Computed values

Task: estimate the r2SCAN+rVV10 result for the reaction CoCp(CO)2 → Co(C5H5)(CO)* + CO* (dissociative adsorption) on bare Ni(111) (0.83 nm² cell).
Answer: q<sub>Bader</sub> of the reacting Co atom at the TS 0.63 e and q<sub>Bader</sub> of the reacting C atom at the TS 0.55 e

Q: What does r2SCAN+rVV10 give for the reaction CoCp(CO)2 → Co(C5H5)(CO)* + CO* (dissociative adsorption) on unpassivated TiN(100) surface (1.16 nm² surface cell)?
A: The q<sub>Bader</sub> of the reacting Co atom at the TS is 0.35 e and the q<sub>Bader</sub> of the reacting C atom at the TS is 0.91 e.